Crystal	Symmetry	Case	Theory	Remark	Result
strontium bismuth telluride Sr5Bi2Te2	R3, #146	-	r2SCAN+rVV10	-	modulus of elasticity in shear 21 GPa; elastic modulus (E) 52 GPa
NaCu3Ti2Ta2O12	Pn-3, #201	-	r2SCAN	-	density ρ 6.86 g cm⁻³; formation energy ΔEcp relative to the most competing phases 30 meV per atom; cohesive energy 6.04 eV atom⁻¹; D(EF) 0.27 per eV per atom
Ti6ON2	P-31m, #162	-	r2SCAN	-	net magnetic moment μ 0.00 μB/atom
K16Cd8OTe15	Pmn21, #31	(010)-oriented surface	the study of a molecule's splitting in DFT (r2SCAN, on a path from the gas that only a learned potential relaxed)	on (010)	H2O dissociation barrier starting from the gas-phase molecule at the r2SCAN level 0.00 eV
LaSc(BO3)2	P-1, #2	-	r2SCAN	-	E_f -3.30 eV atom⁻¹
SrZnAsH	P4/nmm	-	r2SCAN	-	E_f -0.79 eV atom⁻¹
Co8NiCu6 intermetallic	P-3m1, #164	-	r2SCAN	-	bulk modulus K 192 GPa
MgNi2Ga intermetallic	Fm-3m, #225	(110)-oriented surface, without spin polarization	r2SCAN	-	work function φ 4.28 eV
SrB2Se4	P21/c, #14	-	r2SCAN	-	bulk modulus K 42 GPa
Cs2H(NH2)	Pnna, #52	(121)-oriented surface	HSE06, as a correction to r2SCAN	-	ionization energy of the lowest-energy surface (HSE06) 3.42 eV; electron affinity χ calculated with HSE06 -0.10 eV
β-ZnP2	P21/c, #14	-	HSE06	-	m*_DOS,h (HSE06) 1.19 m_e; valence-band Nv*K* at the HSE06 level 4.3; hole mass mh along the lowest-mass direction with the HSE06 hybrid functional 0.18 m_e; largest eigenvalue of the HSE06 hole effective mass tensor 7.22 m_e; HSE06 minimum direct VB1–VB2 splitting near the VBM 0.00 eV; assured Nv*K* for holes (HSE06) 4.3
CsGa(SeO4)2	P-3	(0001) surface, against: Si	band alignment (HSE06, as a correction to r2SCAN+rVV10)	-	HSE06 conduction band offset relative to silicon 2.84 eV; HSE06 valence band offset Ev(Si) − Ev(material) 1.38 eV; min(CBO, VBO) vs. Si (HSE06) 1.38 eV
Ta6PdBi intermetallic	Cmcm, #63	-	PBEsol	-	density ρ 15.13 g cm⁻³; formation energy ΔEcp relative to the most competing phases 88 meV per atom; D(EF) 0.81 per eV per atom
Lu2SiO5	P21/c, #14	-	r2SCAN+rVV10	-	E_f -3.66 eV atom⁻¹
W2AlGeB2	Amm2, #38	(001)-oriented surface	PBEsol	-	specific surface energy 0.91 J/m2
uranium hafnium carbide UHf3C4	Pmmm, #47	-	r2SCAN	-	V/N 13.2 Å^3/atom